{"formula": "LuO", "sg": "P63/mmc", "xc": "DFT-HSE06", "average DOS within approximately ±0.2 eV of the Fermi level [states/eV per atom]": 0.327, "average v_F [10⁵ m/s]": 5.787}